When the gas-phase dissociative ionization e⁻ + SbFCl → SbCl⁺ + F + 2 e⁻ is calculated with PBE0-D3(BJ)//ωB97X-D3(BJ) (remark: not checked against measurements), the thermochemical threshold energy at 0 K is 12.67 eV.
When the gas-phase ion-pair formation e⁻ + HfCl3(NMe2) → HfCl2(NMe2)⁺ + Cl⁻ + e⁻ is calculated with PBE0-D3(BJ)//ωB97X-D3(BJ) (remark: not checked against measurements), the thermochemical threshold energy at 0 K is 8.51 eV.